{"formula": "C", "sg": "Fd-3m", "case": "Ti_C, charge +1, spin 1/2, about C1 symmetry, nucleus: C with 4 C at 1.52 to 1.55 Å, 3.86 Å from the atom with the most spin, the lower in isotropic coupling's size of 2 such", "xc": "HSE", "A(¹³C) principal value (smallest in magnitude) [MHz]": 10.8, "middle principal component of the carbon-13 HFC tensor (ordered by magnitude) [MHz]": 10.9, "largest-magnitude principal value of the ¹³C hyperfine tensor [MHz]": 23.4, "core-polarization correction to the ¹³C Fermi-contact hyperfine coupling [MHz]": -4.15}